Computed values

## B1 cesium bromide
RPA@r2SCAN results
energy relative to the CsCl-type phase: 12.16 meV atom⁻¹